When Al substituting for Cd (site 1 of 3) in MgCd3Hg3S7 (P1) (1 in 6) is calculated with HSE06, the theoretical largest spacing between adjacent energy levels near the Fermi level is 1.280 eV and the theoretical HOMO-LUMO energy gap ΔEHL is 0.000 eV. We ran PET-OMat-S (machine-learned potential) on W substituting for Mo (8-fold site) in V4Mo3Co (P4/mmm) (1 in 12) and found that its substitutional energy is 0.09 eV. We ran r2SCAN on Mn_{i}× in tetragonal Al8LaMn4 (I4/mmm, #139) (26-atom cell, from the pure elements) (remark: not the ground state; doubtful) and found that its defect formation energy is 2.06 eV. We ran r2SCAN+rVV10 on NiV2Se6 (C2/m) and found that its theoretical E_gap is 0.00 eV. When rhombohedral Hf3N7Ti4 (R-3m, #166) is calculated with r2SCAN+SOC, the average DOS within approximately ±0.4 eV of the Fermi level is 0.360 states/eV per atom. We ran PBEsol on hexagonal AgLa2Si3 (P-6m2, #187) and found that its minimum optical phonon frequency ω_min at the Γ point (imaginary modes negative) is 103.4 1/cm. We ran r2SCAN+rVV10 on V_{Ga}× in orthorhombic barium gallate (Ama2, #40) (42-atom cell) and found that its total magnetization of the cell is 1 μB and its largest atomic spin magnetic moment is 0.704 μB. When V_{Mn}× in cubic MnPd7 (Fm-3m, #225) (32-atom cell) is calculated with r2SCAN (remark: not the ground state), the average DOS within approximately ±0.4 eV of the Fermi level is 0.987 states/eV per atom, the spin polarization near the Fermi level is -29.58 % and the largest atomic spin magnetic moment is 4.369 μB. We ran r2SCAN on a (100) slab of orthorhombic Cd2HgSSe2 (Cmc2_1, #36) (12.8 Å film) and found that its ionisation energy is 5.90 eV. When the (001) surface of NaCdSbS3 (C2/c) (16.5 Å film) is calculated with LDA (remark: doubtful: it includes the strain energy of another functional's geometry), the surface energy σ is 0.21 J/m². When a (100) slab of tetragonal Ni5Pt4 (I4/mmm, #139) (7.8 Å film) is calculated with HSEsol (remark: doubtful: the cells may be in different spin or electronic states, so their differences needn't come from the stated change), the net spin moment is 0.76 μB per atom. When V2WSiGe5 (P1) is calculated with MACE-MPA-0 (machine-learned potential), the formation energy per atom is -0.14 eV atom⁻¹.